Computed values

Compound, System, Theory, Remark, Result
amorphous In-Ga oxide (In:Ga = 1:2), "O atom (neighbours Ga at 1.86 Å (which has 5 O), Ga at 1.90 Å (5 O), In at 2.09 Å (5 O)), defect-free, quenched sample 8", r2SCAN, not checked against measurements; a learned potential made the glass, initial-state O 1s binding-energy shift (relative to its element's mean in the defect-free film) -0.46 eV
amorphous oxide of Ga and Zn in the atomic ratio 1:1, "O atom (bonded to 2 Ga and 1 Zn; 2.92 Å from the defect) at an O vacancy (charge 0; the missing O was bonded to 2 Ga and 2 Zn; nearest metals Ga at 1.2 Å, Ga at 1.6 Å, Zn at 2.4 Å, Zn at 2.4 Å and Zn at 3.4 Å)", r2SCAN, not checked against measurements; a learned potential made the glass; with the core hole its sign may differ, initial-state O 1s binding-energy shift (relative to its element's mean in the defect-free film) -0.24 eV; initial-state O 1s binding-energy shift (relative to the same atom without the defect) 0.22 eV
amorphous In-Ga-Zn-O (In:Ga:Zn = 3:2:1), "O atom (bonded to 4 In; 2.56 Å from the defect) at an O vacancy holding one H (charge +1; as H on metal; the missing O was bonded to 4 In; nearest metals In at 2.0 Å, In at 2.2 Å, In at 2.2 Å, In at 2.3 Å and Ga at 3.3 Å)", r2SCAN, "not checked against measurements; a learned potential made the glass; without the cell's charged background, about 0.2 eV higher per unit of positive charge; with the core hole its sign may differ", initial-state O 1s binding-energy shift (relative to its element's mean in the defect-free film) 0.01 eV; initial-state O 1s binding-energy shift (relative to the same atom without the defect) 0.43 eV
amorphous In-Ga-Zn-O (In:Ga:Zn = 10:1:1), "O atom (bonded to 2 In and 1 Ga; 3.41 Å from the defect) at an O vacancy holding one H (charge +1; as H on metal; the missing O was bonded to 4 In; nearest metals In at 2.0 Å, In at 2.5 Å, In at 2.6 Å, In at 3.4 Å and In at 4.2 Å)", r2SCAN, "not checked against measurements; a learned potential made the glass; without the cell's charged background, about 0.2 eV higher per unit of positive charge; with the core hole its sign may differ", initial-state O 1s binding-energy shift (relative to its element's mean in the defect-free film) -0.13 eV; initial-state O 1s binding-energy shift (relative to the same atom without the defect) 0.02 eV
amorphous In-Ga-Zn-O (In:Ga:Zn = 1:4:1), "O atom (bonded to 3 Ga; 2.51 Å from the defect) at an O vacancy holding two H (charge 0; as two H on metals; the missing O was bonded to 1 In, 1 Ga and 1 Zn; nearest metals Zn at 2.1 Å, Ga at 2.2 Å, In at 2.6 Å, Ga at 2.8 Å and Zn at 3.1 Å)", r2SCAN, not checked against measurements; a learned potential made the glass; with the core hole its sign may differ, initial-state O 1s binding-energy shift (relative to its element's mean in the defect-free film) 0.01 eV; initial-state O 1s binding-energy shift (relative to the same atom without the defect) 0.04 eV
amorphous In-Ga-Zn-O (In:Ga:Zn = 3:1:1), "O atom (bonded to 2 In, 1 Ga and 1 Zn; to 1 In, 1 Ga and 1 Zn without the defect; 3.42 Å from the defect) at interstitial H (charge -1; as a hydroxyl; nearest metals Ga at 2.4 Å, Zn at 2.5 Å, In at 2.6 Å, In at 2.8 Å and In at 2.9 Å)", r2SCAN, "not checked against measurements; a learned potential made the glass; it may ionize in a larger cell; metals trap two of the electrons, and in HSE06 such forms are almost never as stable as charge +1; includes a lasting rearrangement of the glass; without the cell's charged background, about 0.2 eV higher per unit of positive charge; with the core hole its sign may differ", initial-state O 1s binding-energy shift (relative to its element's mean in the defect-free film) 0.01 eV; initial-state O 1s binding-energy shift (relative to the same atom without the defect) 0.21 eV
amorphous oxide of In and Zn in the atomic ratio 2:1, "O atom (bonded to 2 In and 2 Zn; 3.45 Å from the defect) at an O vacancy holding one H (charge +1; as H on metal; the missing O was bonded to 2 In and 1 Zn; nearest metals Zn at 1.8 Å, In at 2.1 Å, In at 2.6 Å, In at 3.7 Å and Zn at 3.8 Å)", r2SCAN, "not checked against measurements; a learned potential made the glass; includes a lasting rearrangement of the glass; without the cell's charged background, about 0.2 eV higher per unit of positive charge; with the core hole its sign may differ", initial-state O 1s binding-energy shift (relative to its element's mean in the defect-free film) 0.01 eV; initial-state O 1s binding-energy shift (relative to the same atom without the defect) 0.08 eV
amorphous In-Ga-Zn-O (In:Ga:Zn = 5:1:6), "O atom (neighbours Ga at 1.86 Å (which has 4 O), Zn at 2.01 Å (4 O), Zn at 2.04 Å (4 O), In at 2.23 Å (4 O); 3.32 Å from the defect) at an O vacancy with one H 3.3 Å away (charge -1; as H on metal; the missing O was bonded to 2 In and 2 Zn; the metals nearest to the vacant site are In at 1.6 Å, Zn at 1.8 Å, Zn at 2.0 Å, Zn at 2.3 Å and Zn at 3.6 Å)", r2SCAN, "not checked against measurements; a learned potential made the glass; it may ionize in a larger cell; metals trap two of the electrons, and in HSE06 such forms are almost never as stable as charge +1; without the cell's charged background, about 0.2 eV higher per unit of positive charge; with the core hole its sign may differ", initial-state O 1s binding-energy shift (relative to its element's mean in the defect-free film) 0.17 eV; initial-state O 1s binding-energy shift (relative to the same atom without the defect) 0.81 eV
amorphous In-Ga-Zn-O (In:Ga:Zn = 1:1:2), "O atom (bonded to 2 Ga and 1 Zn; 3.49 Å from the defect) at interstitial H (charge +1; as a hydroxyl; nearest metals Ga at 2.5 Å, Zn at 2.6 Å, Ga at 2.7 Å, In at 2.7 Å and In at 2.8 Å)", r2SCAN, "not checked against measurements; a learned potential made the glass; includes a lasting rearrangement of the glass; without the cell's charged background, about 0.2 eV higher per unit of positive charge; with the core hole its sign may differ", initial-state O 1s binding-energy shift (relative to its element's mean in the defect-free film) 0.38 eV; initial-state O 1s binding-energy shift (relative to the same atom without the defect) 0.35 eV
amorphous oxide of Ga and Zn in the atomic ratio 5:1, "O atom (bonded to 3 Ga and 1 Zn; to 3 Ga without the defect; 3.94 Å from the defect) at an O vacancy (charge +2; the missing O was bonded to 2 Ga and 1 Zn; nearest metals Ga at 2.1 Å, Ga at 2.5 Å, Zn at 2.6 Å, Ga at 2.9 Å and Ga at 3.3 Å)", r2SCAN, "not checked against measurements; a learned potential made the glass; includes a lasting rearrangement of the glass; without the cell's charged background, about 0.2 eV higher per unit of positive charge; with the core hole its sign may differ", initial-state O 1s binding-energy shift (relative to its element's mean in the defect-free film) -0.95 eV; initial-state O 1s binding-energy shift (relative to the same atom without the defect) -0.32 eV
amorphous oxide of In and Zn in the atomic ratio 5:1, "O atom (bonded to 3 In and 1 Zn; 2.85 Å from the defect) at an O vacancy with one H 2.3 Å away (charge -1; as H on metal; the missing O was bonded to 1 In and 2 Zn; the metals nearest to the vacant site are Zn at 1.5 Å, Zn at 1.6 Å, In at 1.8 Å, In at 3.0 Å and In at 3.7 Å)", r2SCAN, "not checked against measurements; a learned potential made the glass; it may ionize in a larger cell; metals trap two of the electrons, and in HSE06 such forms are almost never as stable as charge +1; without the cell's charged background, about 0.2 eV higher per unit of positive charge; with the core hole its sign may differ", initial-state O 1s binding-energy shift (relative to its element's mean in the defect-free film) 0.03 eV; initial-state O 1s binding-energy shift (relative to the same atom without the defect) -0.09 eV
amorphous oxide of In and Ga in the atomic ratio 1:1, "O atom (bonded to 1 In and 2 Ga; 2.49 Å from the defect) at an O vacancy with one H 2.1 Å away (charge -1; as H on metal; the missing O was bonded to 1 In and 2 Ga; the metals nearest to the vacant site are Ga at 1.4 Å, In at 1.7 Å, Ga at 2.5 Å, Ga at 3.4 Å and Ga at 3.4 Å)", r2SCAN, "not checked against measurements; a learned potential made the glass; the structure isn't a minimum in HSE06; metals trap two of the electrons, and in HSE06 such forms are almost never as stable as charge +1; without the cell's charged background, about 0.2 eV higher per unit of positive charge; with the core hole its sign may differ", initial-state O 1s binding-energy shift (relative to its element's mean in the defect-free film) -0.12 eV; initial-state O 1s binding-energy shift (relative to the same atom without the defect) 0.25 eV